At the DFT-r2SCAN level, polar orthorhombic (Pca21) Hf0.5Zr0.5O2 with Er on 18.8% of the cation sites and compensating vacancies on 4.69% of the O sites (stress-free, one quasi-random Hf13Zr13Er6O61 cell) (remark: not checked against measurements; the polar phase is strongly distorted; a more distorted form of the stress-free polar phase is lower) shows an average ion-clamped dielectric constant ε_∞ of 4.66.
At the DFT (LDA) level, polar orthorhombic Hf0.5Zr0.5O2 (space group 29) with cation-site Be at 3.12% and compensating O vacancies on 1.56% of the O sublattice (biaxially strained (+2%) (001) film, one Zr16Hf15BeO63 special quasi-random supercell, monodomain state, direction 1 the long axis and direction 3 the polar axis, with P measured from fluorite) (remark: not checked against measurements) shows an elastic constant C11 of 306 GPa, an elastic constant C22 of 366 GPa, an elastic constant C33 of 339 GPa, an elastic constant C23 of 112 GPa, an elastic constant C13 of 95 GPa and an elastic constant C12 of 104 GPa.
At the harmonic transition-state theory on optB88-vdW//rev-vdW-DF2 level, CH2CN* + O* -> CHCN* + OH* on W (110) (remark: the same calculation in rev-vdW-DF2 missed its lab check on barriers) shows a log10(k_f/s⁻¹) at 200 °C, per site at unit coverages of -4.1, a log10(k_f/s⁻¹) at 300 °C, per site at unit coverages of -1.2, a log10(k_f/s⁻¹) at 400 °C, per site at unit coverages of 0.9 and a base-10 logarithm of the per-site reverse rate constant in s⁻¹ at 300 °C and unit coverages of 8.4.
At the HSE06 + Boltzmann transport with a constant relaxation time level, PbNb3S6 (P63/mcm) (r2SCAN structure) (remark: the same calculation in r2SCAN missed its lab check on Hall coefficients for a constant mean free path; so anisotropic that a polycrystal's value can lie far from the mean; numerically unsure, as it hardly conducts in one direction) shows an ordinary Hall coefficient for B ∥ a and ω_cτ ≪ 1 at 295 K (R_H < 0 for electrons) of 5.46 ×10⁻¹⁰ m³/C, a normal Hall coefficient at 295 K in a weak magnetic field parallel to c (negative for n-type conduction) of 14.8 ×10⁻¹⁰ m³/C and a direction-averaged ordinary low-field Hall coefficient R_H at 295 K (negative for electrons) of 8.56 ×10⁻¹⁰ m³/C.
At the DFT-r2SCAN level, an O atom (bonded to 2 Ga and 1 Zn; 3.40 Å from the defect) at interstitial H (charge -1; as a hydroxyl; nearest metals Ga at 2.4 Å, Zn at 2.5 Å, Ga at 3.1 Å, Ga at 3.6 Å and Zn at 3.6 Å) in InGaZnO4 (amorphous, low density, 5.24 g/cm³) (remark: such values missed their lab check; a learned potential made the glass; it may ionize in a larger cell; metals trap two of the electrons, and in HSE06 such forms are almost never as stable as charge +1; includes a lasting rearrangement of the glass) shows a NQCC C_Q for ¹⁷O of 5.26 MHz and an EFG tensor asymmetry of 0.43.
At the DFT-HSE06 level, a Rh_Al center in alpha-Al2O3 (net magnetization 2 μB (q = -2), 1 μB (q = -3)) (remark: one charge is never the lowest (negative U); one vibration describes it poorly; such barriers missed their lab check, and real ones can be far lower) shows a ΔE_b for electron capture, q = -2 (classical, from potential energy curves along the configuration coordinate) of 1.00 eV.
At the DFT-r2SCAN level, migration of the O interstitial in TiSi2 (Fddd) (remark: not checked against measurements; reaching this path from the most stable site may cost more) shows a migration energy for three-dimensional diffusion excluding zero-point energy of 0.58 eV and a ZPE-corrected migration barrier for 3D diffusion of 0.56 eV.
According to harmonic transition-state theory on optB88-vdW//rev-vdW-DF2, the reaction Ta(NH2)(HF)* → Ta(NH2)* + HF* on N-terminated ε-TaN(10-11) (remark: the same calculation in rev-vdW-DF2 missed its lab check on barriers; freeing the products takes more than this barrier; a reactant or product has no intact minimum) has a log10 k_fwd (s⁻¹) at 200 °C of 10.6, a log10 k_fwd (s⁻¹) at 300 °C of 11.0 and a log10 k_fwd (s⁻¹) at 400 °C of 11.3.
According to r2SCAN+rVV10, the etch step (*N)2SiF2 + CH3F(g) → (*N)SiF3 + *N(CH3) (CH3F breaking the Si-N back bond; once the site has reacted with 1 HF) on amorphous Si3N4 surface with 4.3 F/nm² and 4.3 NH/nm² (1.16 nm² slab cell, reaction at the Si with starting bonds of 1.58 and 1.58 Å to F and 1.72 and 1.74 Å to N, of which the 1.72 Å one is cleaved) (remark: its edge-sharing tetrahedra may be unusually reactive; one patch of a glass that a learned potential made; one site of one small amorphous model; the surface is metastable, as it has a lower form) has a Si–F distance of the newly created bond at the product geometry of 1.58 Å and a N–C distance of the newly created bond at the product geometry of 1.49 Å.
At the r2SCAN with HSE06 band edges level, Fe on Zn's site in zinc-blende ZnSe (F-43m) (remark: less sure for a partly filled d or f shell; the host's gap may be too narrow; this method missed its lab check) shows a trap level E_t − E_v (+1/0) of 0.76 eV and a trap depth E_c − E_t (+1/0) of 1.66 eV. Measurements on ZnSe (F-43m) find a defect level above the valence band of 1.25 eV (for Fe, single donor (0/+)).
At the PBEsol + non-self-consistent spin-orbit coupling on rescaled r2SCAN geometries level, an isolated [111] nanowire with a diameter of 1.73 nm, made of Ta (Im-3m) (37 atoms/cell) (remark: functionals differ widely on its moments; its moments gain little, and may vanish with more k-points) shows a density of states at the Fermi level of 0.986 states/(eV atom).
According to harmonic transition-state theory on r2SCAN+rVV10//rev-vdW-DF2, the reaction MoCp2* + H* → Mo(Cp)* + CpH* on Mo/Si-terminated tetragonal MoSi2(110) (remark: the same calculation in rev-vdW-DF2 missed its lab check on barriers; the saddle is only one stage's, and another may be higher; DFT didn't follow the whole path) has a log10(k_f/s⁻¹) at 200 °C, per site at unit coverages of -2.4, a log10(k_f/s⁻¹) at 300 °C, per site at unit coverages of 0.3, a log10(k_f/s⁻¹) at 400 °C, per site at unit coverages of 2.2 and a base-10 logarithm of the per-site reverse rate constant in s⁻¹ at 300 °C and unit coverages of -1.4.
At the optB88-vdW//rev-vdW-DF2 level, IrCp(CO)2 adsorbed on Si-terminated IrSi(011) (axes b < a < c) (remark: the same calculation in rev-vdW-DF2 missed its lab check on binding energies) shows a harmonic Gibbs free energy of adsorption at 10 Pa and 200 °C of -0.56 eV, a harmonic Gibbs free energy of adsorption at 10 Pa and 300 °C of -0.25 eV and a harmonic Gibbs free energy of adsorption at 10 Pa and 400 °C of 0.05 eV.
At the rev-vdW-DF2 level, freestanding 2H-WS2 monolayer with neighboring W and S vacancies (remark: such values missed their lab check) shows a trap level E_t − E_v (+1/0) of -0.25 eV, a trap depth E_c − E_t (+1/0) of 2.12 eV, a (+1/0) transition level referenced to vacuum of -6.18 eV, a trap level E_t − E_v (0/-1) of 1.18 eV, a trap depth E_c − E_t (0/-1) of 0.68 eV and a (0/-1) transition level referenced to vacuum of -4.75 eV.
According to transition-state theory with Eckart tunneling on r2SCAN-D4//ωB97X-D3(BJ), the gas-phase oxidative addition PtCl2(CO)2 + CH4 → PtH(CH3)Cl2(CO)2 (remark: the same calculation in ωB97M-V missed its lab check on rates; may be far slower at low pressure) has a log₁₀[k_∞(100 °C)/(cm³ molec⁻¹ s⁻¹)] of -42.4, a log₁₀[k_∞(200 °C)/(cm³ molec⁻¹ s⁻¹)] of -36.0, a log₁₀[k_∞(300 °C)/(cm³ molec⁻¹ s⁻¹)] of -31.8 and a log₁₀[k_∞(400 °C)/(cm³ molec⁻¹ s⁻¹)] of -28.9.
At the r2SCAN+rVV10 level, monoclinic (P21/c) Hf0.5Zr0.5O2 with La on 3.12% of the cation sites, Sc on 3.12% of the cation sites and compensating vacancies on 1.56% of the O sites (stress-free, one quasi-random Hf15Zr15LaScO63 cell) shows a mean Bader charge on La atoms of 2.13 e, a mean Bader charge on Hf atoms of 2.72 e, a mean Bader charge on Zr atoms of 2.68 e, a mean Bader charge on Sc atoms of 2.13 e and a mean Bader charge on O atoms of -1.35 e.
According to HISS + one-dimensional multiphonon theory with HSE06 coupling, a Pd_Si center in quartz (SiO2) (P3221) (net magnetization 1 μB (q = +1), 2 μB (q = 0)) (remark: the spin is unsure; a lower state was found; from an extrapolated curve; such values missed their lab check badly, and real capture can be far faster) has a hole capture cross-section σ_p at 300 K via direct multiphonon emission, defect charge q = 0 before capture of 6.8e-16 cm².
According to ωB97M-V//ωB97X-D3(BJ), gaseous Si(SiH3)F (name: fluoro(silyl)silicon) has an energy of the relaxed cation relative to the cation at the neutral geometry of -0.39 eV and an energy change of the anion on relaxation from the neutral geometry of -0.16 eV.
At the r2SCAN+SOC + Boltzmann transport with a constant relaxation time level, SnNi3 (P63/mmc) (relaxed using the r2SCAN functional) (remark: the same calculation in r2SCAN missed its lab check on Hall coefficients for a constant mean free path; the mean Hall coefficient's sign depends on the scattering that is assumed; so anisotropic that a polycrystal's value can lie far from the mean) shows an ordinary Hall coefficient for B ∥ a and ω_cτ ≪ 1 at 295 K (R_H < 0 for electrons) of 0.228 ×10⁻¹⁰ m³/C, a normal Hall coefficient at 295 K in a weak magnetic field parallel to c (negative for n-type conduction) of -1.93 ×10⁻¹⁰ m³/C and a direction-averaged ordinary low-field Hall coefficient R_H at 295 K (negative for electrons) of -0.492 ×10⁻¹⁰ m³/C.
According to DFT-HSE06, B2 AgSc (relaxed using the r2SCAN functional) has a ρ₀λ figure of merit in the constant-mean-free-path approximation of 9.40 ×10⁻¹⁶ Ω m².
According to scalar-relativistic r2SCAN, a neutral Ni atom interacting with a neutral Re atom in vacuum (unrestricted formalism, lowest electronic state obtained) has a N↑ − N↓ at 1.4 Å separation of 5, a N↑ − N↓ at 1.5 Å separation of 5, a N↑ − N↓ at 1.6 Å separation of 5, a N↑ − N↓ at 1.8 Å separation of 5 and a N↑ − N↓ at 2 Å separation of 5.
At the r2SCAN + Boltzmann transport with a constant relaxation time level, Ag4SrSb2 (R-3m) (relaxed using the r2SCAN functional) (remark: this method missed its lab check on Hall coefficients for a constant mean free path; the mean Hall coefficient's sign depends on the scattering that is assumed) shows an ordinary Hall coefficient for B ∥ a and ω_cτ ≪ 1 at 295 K (R_H < 0 for electrons) of -23.6 ×10⁻¹⁰ m³/C, a normal Hall coefficient at 295 K in a weak magnetic field parallel to c (negative for n-type conduction) of 68.4 ×10⁻¹⁰ m³/C and a direction-averaged ordinary low-field Hall coefficient R_H at 295 K (negative for electrons) of 7.05 ×10⁻¹⁰ m³/C.
According to DFT-r2SCAN, Si on Cu's site at the extrinsic stacking fault on (111) in Cu (Fm-3m) (remark: not checked against measurements) has a segregation energy at the site closest to the fault plane (negative = bound) of -0.091 eV.
At the detailed balance with unit sticking on RPBE//rev-vdW-DF2 level, chd adsorbed on Mo(321) (chd: 1,3-cyclohexadiene) (remark: the same calculation in rev-vdW-DF2 missed its lab check on binding energies) shows a common logarithm of the desorption rate coefficient k_des in s⁻¹ at 200 °C of -0.1, a common logarithm of the desorption rate coefficient k_des in s⁻¹ at 300 °C of 2.9 and a common logarithm of the desorption rate coefficient k_des in s⁻¹ at 400 °C of 5.1.
According to PBE0-D3(BJ)/SMD//B3LYP-D4 with 12 explicit outer waters, the formation of [TiO(C2H5NO2)(H2O)4]²⁺ from [TiO(H2O)5]²⁺ and C2H5NO2 in aqueous solution with release of H2O (ligand, in any protonation state: glycinate) (remark: not checked against measurements, and ωB97M-V/SMD's mean absolute error on binding constants is 1.8 log units) has a log K_eq at 25 °C of 2.1.
At the HSE06 + one-dimensional multiphonon theory level, Ca on Ga's site next to a vacancy of N in wurtzite GaN (P63mc) (net spin 1 μB at charge +1 and 0 μB at charge 0) (remark: other routes probably dominate; such values missed their lab check badly, and real capture can be far faster) shows an electron trapping cross-section at 300 K, direct multiphonon mechanism, trap charge +1 before capture of 3.1e-18 cm², an electron trapping cross-section at 150 K, direct multiphonon mechanism, trap charge +1 before capture of 2e-19 cm², an electron trapping cross-section at 450 K, direct multiphonon mechanism, trap charge +1 before capture of 2.8e-17 cm², a C_n (300 K, direct multiphonon capture, defect charge q = +1 before capture) of 8.2e-11 cm³/s and a local Arrhenius activation energy of the electron-capture cross-section σ_n at about 300 K, trap charge +1 before capture of 0.13 eV.
At the DFT-PBEsol level, wurtzite AlN with Si on 6.25% of the cation sites and compensating vacancies on 2.08% of the cation sites ((0001) film at +3% biaxial strain, one quasi-random Al44Si3N48 cell, single domain) (remark: not checked against measurements) shows a piezoelectric tensor element e33 of 2.28 C/m², a piezoelectric tensor element e31 of -0.48 C/m², a piezoelectric tensor element e15 of -0.16 C/m² and a clamped-film piezoelectric coefficient e31,f of -1.38 C/m².
According to PW6B95-D3(BJ)//ωB97X-D3(BJ), the reactant complex of the gas-phase silylation AlF3 + SiHCl3 → Al(SiCl3)F2 + HF (singlet) (remark: not checked against measurements) has a relative enthalpy ΔH at 298 K (isolated reactants taken as zero) of -51.1 kJ mol⁻¹.
At the transition-state theory on optB88-vdW//r2SCAN+rVV10 level, the reaction MoCl5 → MoCl4* + Cl* at a full inhibitor layer of benzotriazole (bound by benzotriazole → C6H4N3* + ½ H2; 5.0 per nm²), less one molecule per cell, on bare TiN(100) (1.78 nm² cell, gas at 10 Pa) (remark: not checked against measurements; from a constrained structure, not a true saddle; its electronic state is in doubt; the adsorbed precursor is ionized, so this holds only at about one per cell; the product can fall back, so it assumes a further step that takes 1 s; the rate leaves out the wait in a deeper state, so may be far too fast; the top may be a constrained point on the way into the layer; with estimated vibrations) shows a log10 of the net rate per site in s⁻¹ at 250 °C, ignoring competing reactions of -6.1, a log10 of the net rate per site in s⁻¹ at 400 °C, ignoring competing reactions of -7.2 and a log10 of the net rate per site in s⁻¹ at 550 °C, ignoring competing reactions of -8.6.
At the DFT-r2SCAN level, Al on Hf's site in a stack of monoclinic HfO2(010) between Pt(111) electrodes (3.1 Å from the electrode's outer plane at interface 1, in the monoclinic HfO2, at a site bonded to 7 O, 9.4×10¹³ per cm²) (remark: one site in one model; the defect moves or rebonds away from this site; not checked against measurements) shows an E_f at the electrode Fermi level, relative to fcc Al and hcp Hf of 2.12 eV.
According to ωB97M-V//ωB97X-D3(BJ), anion dissociation (ZrCl3I⁻ → ZrCl2I⁻ + Cl, gas phase) (remark: not checked against measurements; a ground state's spin is unsure) has an energy of dissociation at 0 K of 5.10 eV.
According to TASK, V_O near the a-ZrO2/a-Al2O3 interface (distance to interface 2 = 1.1 Å, in a-Al2O3, nearest neighbors 2 × Al, 1 × Zr) (remark: one site in one model; a metastable level in HSE06; a lower structure may be missing; the same calculation in HSE06 missed its lab check) has a Fermi level above the amorphous ZrO2 VBM at which charge states +2 and +1 have equal formation energy of 3.84 eV.